Computed values

When Ti2CH [R-3m] is calculated with DFT (r2SCAN), the density ρ is 4.55 g/cm³, the ΔE vs. competing phases is 39 meV atom⁻¹, the energy of cohesion is 5.60 eV per atom and the total DOS at the Fermi energy is 0.56 per eV per atom. We ran DFT (r2SCAN) on BaBS3 [P21/c] and found that its density ρ is 3.13 g/cm³, its ΔE vs. competing phases is 18 meV atom⁻¹ and its energy of cohesion is 4.72 eV per atom. When SrPd₂Al₅ [Immm] is calculated with DFT (r2SCAN), the density ρ is 4.78 g/cm³, the ΔE vs. competing phases is -14 meV atom⁻¹, the energy of cohesion is 4.15 eV per atom and the total DOS at the Fermi energy is 0.29 per eV per atom. We ran DFT (r2SCAN) on Nb₄Ni₅Sn₅ [I4̄] and found that its density ρ is 8.02 g/cm³, its ΔE vs. competing phases is -66 meV atom⁻¹ and its energy of cohesion is 4.96 eV per atom. When CaAu₂Si₂ [I4/mmm] is calculated with DFT (r2SCAN), the density ρ is 8.64 g/cm³, the ΔE vs. competing phases is -4 meV atom⁻¹, the energy of cohesion is 4.16 eV per atom and the total DOS at the Fermi energy is 0.25 per eV per atom. We ran r2SCAN+rVV10 on Nb₆Mo₃Ru [P2₁/m] and found that its density ρ is 9.47 g/cm³, its ΔE vs. competing phases is 7 meV atom⁻¹, its energy of cohesion is 6.71 eV per atom and its total DOS at the Fermi energy is 0.60 per eV per atom. We ran DFT (r2SCAN) on BaLa₂ZnO₅ [I4/mcm] and found that its density ρ is 6.74 g/cm³, its ΔE vs. competing phases is -18 meV atom⁻¹ and its energy of cohesion is 5.90 eV per atom. When Sr₃ZnTa₂O₉ [P3̄m1] is calculated with DFT (r2SCAN), the density ρ is 7.13 g/cm³, the ΔE vs. competing phases is -12 meV atom⁻¹ and the energy of cohesion is 6.29 eV per atom.